[HSE06 hybrid DFT] Cs2YGaI6 (space group #225): calculated minimum direct energy gap = 3.22 eV, bandgap calculated with spin–orbit coupling (SOC) = 3.13 eV, calculated lowest direct energy gap with spin–orbit effects = 3.13 eV
[HSE06 hybrid DFT] Cu2CoGeS4 (space group I-42m): calculated minimum direct energy gap = 1.93 eV